Within r2SCAN, wurtzite GaN alloyed with Li and Si at 12.5% and 25% of the cation sites, respectively (zero external stress, single Ga<sub>30</sub>Si<sub>12</sub>Li<sub>6</sub>N<sub>48</sub> SQS cell, concerted ferroelectric switching via layered hexagonal geometry) (remark: not checked against measurements) is found to have a switching barrier of 419.9 meV per formula unit, an energy of the reversed state relative to the start, with the dopants left in place of 0.9 meV per formula unit and a spontaneous polarization (half the charge switched along c) of 139.5 μC/cm².

polar orthorhombic (Pca21) ZrO2 ((101) film at 0% biaxial strain, uniform polarization reversal with oxygen crossing the cation planes, through Pbcm) was studied in r2SCAN+rVV10 (remark: not checked against measurements), where its switching barrier equals 135.2 meV per formula unit, its spontaneous polarization (half the charge switched along c) equals 66.4 μC/cm² and its spontaneous polarization (normal to the film) equals 47.8 μC/cm².

Zn<sub>0.67</sub>Mg<sub>0.33</sub>O (wurtzite), Zr content 2.08% of cation sites, compensating cation vacancies 2.08% of cation sites (zero external stress, single Zn<sub>30</sub>Mg<sub>16</sub>ZrO<sub>48</sub> SQS cell, concerted ferroelectric switching via layered hexagonal geometry) was studied in HSE06 on r2SCAN+rVV10 geometries (remark: not checked against measurements), where its switching barrier equals 40.9 meV per formula unit.

Within LDA, polar orthorhombic (Pca21) ZrO<sub>2</sub> with Al on 6.25% of the cation sites and H on 3.12% of the anion sites (no applied stress, one quasirandom Zr<sub>30</sub>Al<sub>2</sub>O<sub>62</sub>H<sub>2</sub> supercell, single-domain homogeneous reversal, Pbcm-mediated, O crossing from one side of the cation planes to the other) (remark: not checked against measurements) is found to have a switching barrier of 125.4 meV per formula unit, an energy of the reversed state relative to the start, with the dopants left in place of 36.7 meV per formula unit and a spontaneous polarization (half the charge switched along c) of 71.7 μC/cm².

Within PBEsol, wurtzite Al0.75Sc0.25N with Mg on 4.17% of the cation sites and Hf on 4.17% of the cation sites (stress-free, one quasi-random Al32Sc12Hf2Mg2N48 cell, uniform polarization reversal through the layered hexagonal structure) (remark: not checked against measurements) is found to have a switching barrier of 59.4 meV per formula unit, an energy of the reversed state relative to the start, with the dopants left in place of 10.4 meV per formula unit and a spontaneous polarization (half the charge switched along c) of 109.8 μC/cm².

Within r2SCAN, wurtzite AlN alloyed with Mg and Hf at 16.7% and 16.7% of the cation sites, respectively ((0001) film, -2% biaxial strain, Al<sub>32</sub>Mg<sub>8</sub>Hf<sub>8</sub>N<sub>48</sub> SQS cell, homogeneous polarization switching via the h-BN-like structure) (remark: not checked against measurements) is found to have a switching barrier of 406.9 meV per formula unit, an energy of the reversed state relative to the start, with the dopants left in place of -5.7 meV per formula unit and a spontaneous polarization (half the charge switched along c) of 128.3 μC/cm².

polar orthorhombic HfO<sub>2</sub> whose cation sites are 3.12% La and 3.12% Y, with 1.56% of the O sites vacant to compensate (zero external stress, single Hf<sub>30</sub>LaYO<sub>63</sub> SQS cell, lowest-lying free (unconstrained) switching path found, 32-f.u. cell) was studied in PBEsol (remark: not checked against measurements), where its switching barrier equals 47.9 meV per formula unit.

Within r2SCAN+rVV10, La-doped ferroelectric orthorhombic HfO<sub>2</sub> (Pca2_1) with 12.5% of the cations substituted, the dopants clustered on neighboring sites and charge-compensating vacancies on 3.12% of the O sites (Hf<sub>28</sub>La<sub>4</sub>O<sub>62</sub> simulation cell under stress-free conditions, homogeneous 180° switching through the Pbcm structure with oxygen crossing the metal-atom planes) (remark: not checked against measurements; the polar phase is strongly distorted) is found to have a switching barrier of 227.4 meV per formula unit, an energy of the reversed state relative to the start, with the dopants left in place of 0.1 meV per formula unit and a spontaneous polarization (half the charge switched along c) of 80.6 μC/cm².

Within r2SCAN, w-AlN with 25% of the cation sites occupied by Mg and 25% by Hf (dopants in every other c-plane only) (homogeneous ferroelectric switching via the layered hexagonal (h-BN-like) state, Al<sub>24</sub>Mg<sub>12</sub>Hf<sub>12</sub>N<sub>48</sub> supercell, zero external stress) (remark: not checked against measurements) is found to have a switching barrier of 58.8 meV per formula unit, an energy of the reversed state relative to the start, with the dopants left in place of 0.0 meV per formula unit and a spontaneous polarization (half the charge switched along c) of 113.1 μC/cm².

ZrO<sub>2</sub> (Pca2₁) doped with Sn at 6.25% of the cation sublattice (ε = +2% (biaxial), (111) film, Zr<sub>30</sub>Sn<sub>2</sub>O<sub>64</sub> SQS supercell, uniform P reversal, spacer and polar layers trading places) was studied in PBEsol (remark: not checked against measurements; another path to the same state is lower), where its switching barrier equals 58.8 meV per formula unit.

ZrO<sub>2</sub>:(Mg,W) in the polar Pca2₁ phase, on 6.25% and 6.25% of cation sites respectively (no applied stress, one quasirandom Zr<sub>28</sub>Mg<sub>2</sub>W<sub>2</sub>O<sub>64</sub> supercell, single-domain homogeneous reversal, Pbcm-mediated, O crossing from one side of the cation planes to the other) was studied in PBEsol (remark: not checked against measurements), where its switching barrier equals 121.5 meV per formula unit, its energy of the reversed state relative to the start, with the dopants left in place equals 2.1 meV per formula unit and its spontaneous polarization (half the charge switched along c) equals 68.3 μC/cm².

Within HSE06 on r2SCAN+rVV10 geometries, vacancy-compensated Sc-doped Pca2₁ Hf<sub>0.5</sub>Zr<sub>0.5</sub>O<sub>2</sub>, Sc on 12.5% of cation sites and vacancies on 3.12% of O sites (uniform switching through the tetragonal structure, (001) film, ε<sub>biax</sub> = -2%, one quasirandom Hf<sub>14</sub>Zr<sub>14</sub>Sc<sub>4</sub>O<sub>62</sub> cell) (remark: not checked against measurements; the polar phase is strongly distorted) is found to have a switching barrier of 21.1 meV per formula unit.

Within LDA, wurtzite AlN alloyed with Ca and Zr at 16.7% and 16.7% of the cation sites, respectively ((0001) film under 0% biaxial strain, one quasirandom Al<sub>32</sub>Ca<sub>8</sub>Zr<sub>8</sub>N<sub>48</sub> supercell, lowest of the unconstrained polarization-reversal paths found, 48 f.u. reversed) (remark: not checked against measurements) is found to have a switching barrier of 38.1 meV per formula unit.

oxygen-deficient ferroelectric o-phase ZrO<sub>2</sub> (Pca2_1), uncompensated, O-site vacancy fraction 1.56% ((111) film, in-plane strain 0% (biaxial), Zr<sub>32</sub>O<sub>63</sub> cell, uniform P → −P path via the tetragonal structure) was studied in r2SCAN (remark: not checked against measurements), where its switching barrier equals 39.9 meV per formula unit, its energy of the reversed state relative to the start, with the dopants left in place equals 0.0 meV per formula unit and its spontaneous polarization (half the charge switched along c) equals 52.4 μC/cm².

Within r2SCAN, vacancy-compensated Sr-doped Pca2₁ Hf<sub>0.5</sub>Zr<sub>0.5</sub>O<sub>2</sub>, Sr on 6.25% of cation sites and vacancies on 3.12% of O sites (ε = -2% (biaxial), (111) film, Hf<sub>15</sub>Zr<sub>15</sub>Sr<sub>2</sub>O<sub>62</sub> SQS supercell, uniform P reversal, spacer and polar layers trading places) (remark: not checked against measurements) is found to have a switching barrier of 67.6 meV per formula unit, an energy of the reversed state relative to the start, with the dopants left in place of 65.3 meV per formula unit and a spontaneous polarization (half the charge switched along c) of 44.7 μC/cm².

Within PBEsol, wurtzite GaN alloyed with Be and Ge at 8.33% and 8.33% of the cation sites, respectively (zero external stress, single Ga<sub>40</sub>Be<sub>4</sub>Ge<sub>4</sub>N<sub>48</sub> SQS cell, concerted ferroelectric switching via layered hexagonal geometry) (remark: not checked against measurements) is found to have a switching barrier of 431.4 meV per formula unit, an energy of the reversed state relative to the start, with the dopants left in place of -0.8 meV per formula unit and a spontaneous polarization (half the charge switched along c) of 136.3 μC/cm².

polar orthorhombic (Pca21) ZrO<sub>2</sub> with La on 3.12% of the cation sites and H on 1.56% of the anion sites (σ = 0, one Zr<sub>31</sub>LaO<sub>63</sub>H SQS supercell, coherent polarization reversal with polar/spacer layer exchange) was studied in LDA (remark: not checked against measurements), where its switching barrier equals 45.5 meV per formula unit, its energy of the reversed state relative to the start, with the dopants left in place equals 15.2 meV per formula unit and its spontaneous polarization (half the charge switched along c) equals 54.3 μC/cm².

Within LDA, (C, O)-codoped wurtzite Al<sub>0.67</sub>Sc<sub>0.33</sub>N (4.17% and 4.17% of anion sites, respectively) (zero external stress, single Al<sub>32</sub>Sc<sub>16</sub>C<sub>2</sub>N<sub>44</sub>O<sub>2</sub> SQS cell, concerted ferroelectric switching via layered hexagonal geometry) (remark: not checked against measurements) is found to have a switching barrier of 50.6 meV per formula unit, an energy of the reversed state relative to the start, with the dopants left in place of 20.5 meV per formula unit and a spontaneous polarization (half the charge switched along c) of 100.5 μC/cm².

vacancy-compensated Ba-doped Pca2₁ Hf<sub>0.5</sub>Zr<sub>0.5</sub>O<sub>2</sub>, Ba on 3.12% of cation sites and vacancies on 1.56% of O sites (ε = +1% (biaxial), (001) film, Zr<sub>16</sub>Hf<sub>15</sub>BaO<sub>63</sub> SQS supercell, uniform P reversal, spacer and polar layers trading places) was studied in HSE06 on r2SCAN+rVV10 geometries (remark: not checked against measurements; may be too low, as this method's own top may lie elsewhere), where its switching barrier equals 20.2 meV per formula unit.

Within r2SCAN, vacancy-compensated Y-doped Pca2₁ HfO<sub>2</sub>, Y on 6.25% of cation sites and vacancies on 1.56% of O sites (uniform cation-plane-crossing switching path through Pbcm (oxygen crosses), (001) film, ε<sub>biax</sub> = +2%, one quasirandom Hf<sub>30</sub>Y<sub>2</sub>O<sub>63</sub> cell) (remark: not checked against measurements) is found to have a switching barrier of 185.7 meV per formula unit, an energy of the reversed state relative to the start, with the dopants left in place of 4.1 meV per formula unit and a spontaneous polarization (half the charge switched along c) of 71.8 μC/cm².

wurtzite AlN alloyed with In and Y at 16.7% and 16.7% of the cation sites, respectively (zero external stress, single Al<sub>32</sub>In<sub>8</sub>Y<sub>8</sub>N<sub>48</sub> SQS cell, lowest-lying free (unconstrained) switching path found, 48-f.u. cell) was studied in LDA (remark: not checked against measurements), where its switching barrier equals 71.3 meV per formula unit.

polar orthorhombic (Pca21) HfO2 with Ca on 6.25% of the cation sites and compensating vacancies on 3.12% of the O sites ((111) film at 0% biaxial strain, one quasi-random Hf30Ca2O62 cell, uniform polarization reversal through the tetragonal structure) was studied in LDA (remark: not checked against measurements; the tetragonal structure is distorted), where its switching barrier equals 54.4 meV per formula unit, its energy of the reversed state relative to the start, with the dopants left in place equals 39.0 meV per formula unit and its spontaneous polarization (half the charge switched along c) equals 47.3 μC/cm².

wurtzite AlN alloyed with Ga and Lu at 8.33% and 8.33% of the cation sites, respectively (zero external stress, single Al<sub>40</sub>Ga<sub>4</sub>Lu<sub>4</sub>N<sub>48</sub> SQS cell, concerted ferroelectric switching via layered hexagonal geometry) was studied in HSE06 on r2SCAN+rVV10 geometries (remark: not checked against measurements), where its switching barrier equals 234.8 meV per formula unit.

Hf<sub>0.5</sub>Zr<sub>0.5</sub>O<sub>2</sub> (Pca2₁) doped with Ti at 12.5% of the cation sublattice (ε = 0% (biaxial), (001) film, Hf<sub>14</sub>Zr<sub>14</sub>Ti<sub>4</sub>O<sub>64</sub> SQS supercell, uniform P reversal, spacer and polar layers trading places) was studied in r2SCAN (remark: not checked against measurements), where its switching barrier equals 41.5 meV per formula unit, its energy of the reversed state relative to the start, with the dopants left in place equals -0.8 meV per formula unit and its spontaneous polarization (half the charge switched along c) equals 46.3 μC/cm².